Computed values

aqueous reaction with reactants SiH(CH₃)₃ and HF and products SiF(CH₃)₃ and H₂, undissociated molecules at 1 mol/L in pure water, no explicit solvent; r2SCAN-D4/SMD//B3LYP-D4 (remark: checked against only a few measurements; the continuum hydrates HF too weakly); Gibbs energy of reaction at 25 °C: -128.9 kJ/mol
transformation of CH₃COOH + Si(OH)₂(CH₃)(OSiH₃) into Si(OH)₂(CH₃)(OC(O)(CH₃)) + SiH₃(OH) with H2O as the solvent, undissociated molecules at 1 mol/L in pure water, no explicit solvent; r2SCAN-D4/SMD//B3LYP-D4 (remark: checked against only a few measurements); Gibbs energy of reaction at 25 °C: 23.2 kJ/mol